DFT results

formula & system & functional & remark & surface work function prior to functionalisation [eV] \\
\hline
bare Cu(111) & ordered monolayer of the alcohol C10H5F17O (R-OH → RO* + ½ H2, R = 1H,1H,2H,2H-perfluorodecyl), 3.64 molecules per nm², 2 per cell & optB88-vdW on rev-vdW-DF2 geometries & not checked against measurements; noisy by about 0.05 eV & 5.06 \\
clean Al(111) single-crystal surface & ordered monolayer of the carboxylic acid C7HF5O2 (R-COOH → RCOO* + ½ H2, R = pentafluorophenyl), areal density 2.9 nm⁻², 1-molecule supercell & rev-vdW-DF2 & not checked against measurements & 4.22 \\